CdHgBe3Se5 (Imm2, orthorhombic), uniaxial strain ∥ [100]: -1.2%; PBE; me* 0.14 m0